Calculated properties

We ran PET-OMAD-S (machine-learned potential) on a (001)-oriented ZrBi surface in P2$_{1}$3 (8.6 Å slab) and found that its surface energy is 1.05 J/m2. When the (100) surface of CaCo2Si2N in I4/mmm (5.5 Å film) is calculated with HSE06 (remark: doubtful: it includes the strain energy of another functional's geometry), the surface energy is 1.94 J/m2. When a (100)-oriented Sr$_{2}$OTe surface in Cmcm (10.6 Å slab) is calculated with HISS (remark: doubtful: it includes the strain energy of another functional's geometry), the surface energy is 0.70 J/m2. We ran WC on a (100)-oriented CaFeNiSi$_{2}$ surface in I-4m2 (9.7 Å slab) (remark: doubtful: it includes the strain energy of another functional's geometry) and found that its surface energy is 1.94 J/m2.